DFT results

## clean mixed-dimer InP(001)-(2×4) surface, neutral Te atom on P's site, surface cell area 2.77 nm²
rev-vdW-DF2//r²SCAN+rVV10 results
remark: r2SCAN+rVV10 missed its lab check
segregation energy from the seventh atomic layer to the top atomic layer (negative if favourable): -1.01 eV
segregation energy from the seventh atomic layer to the third atomic layer (negative if favourable): -0.56 eV
segregation energy from the seventh atomic layer to the fifth atomic layer (negative if favourable): -0.16 eV

## clean mixed-dimer GaP(001)-(2×4) surface, neutral C atom on P's site, surface cell area 2.36 nm²
RPBE//r²SCAN+rVV10 results
remark: r2SCAN+rVV10 missed its lab check; includes a rearrangement of the surface
segregation energy from the seventh atomic layer to the top atomic layer (negative if favourable): 0.70 eV

## clean mixed-dimer InP(001)-(2×4) surface, neutral N atom on P's site, surface cell area 2.77 nm²
RPBE//r²SCAN+rVV10 results
remark: r2SCAN+rVV10 missed its lab check; includes a rearrangement of the surface
segregation energy from the seventh atomic layer to the top atomic layer (negative if favourable): 0.29 eV

## clean mixed-dimer InP(001)-(2×4) surface, neutral As atom on P's site, surface cell area 2.77 nm²
r²SCAN+rVV10 results
remark: this method missed its lab check
segregation energy from the seventh atomic layer to the top atomic layer (negative if favourable): -0.25 eV
segregation energy from the seventh atomic layer to the third atomic layer (negative if favourable): -0.10 eV
segregation energy from the seventh atomic layer to the fifth atomic layer (negative if favourable): -0.04 eV

## clean InP(001)-2×4 with mixed dimers, neutral Si atom on P's site, 2.77 nm² cell
HSE06-D3(BJ)//r²SCAN+rVV10 results
remark: r2SCAN+rVV10 missed its lab check; a carrier lies partly on the slab's underside; its electronic state is in doubt
segregation energy from the seventh atomic layer to the top atomic layer (negative if favourable): -0.63 eV
segregation energy from the seventh atomic layer to the third atomic layer (negative if favourable): -0.55 eV
segregation energy from the seventh atomic layer to the fifth atomic layer (negative if favourable): -0.17 eV